Calculated properties

monoclinic Mg2Al3GaO8 in Cm, No. 8 was studied in r2SCAN meta-GGA, where its total (electronic + ionic) dielectric constant equals 15.8.
monoclinic SnZrSi2O7 in C2, No. 5 was studied in DFT (PBEsol), where its total (electronic + ionic) dielectric constant equals 28.5.
monoclinic MgZn2CdSTe3 in Pm, No. 6 was studied in DFT (PBEsol) (remark: doubtful), where its total (electronic + ionic) dielectric constant equals 10.5.
Within DFT (PBEsol), orthorhombic SrCa3Te3S in Amm2, No. 38 is found to have a total (electronic + ionic) dielectric constant of 13.9.